First-principles data

Q: What does HSE06 on r2SCAN geometries give for an In atom (bonded to 6 O; 3.47 Å from the defect) at interstitial H (charge -1; as H on metal; nearest metals Zn at 1.7 Å, In at 2.1 Å, Zn at 2.9 Å, Ga at 3.0 Å and In at 3.2 Å) in non-crystalline InGaZnO4 (remark: such values missed their lab check, which had only other elements; a learned potential made the glass; usually not the lowest form at this charge; includes a lasting rearrangement of the glass)?
A: The ¹¹⁵In quadrupolar coupling constant C_Q is -134 MHz.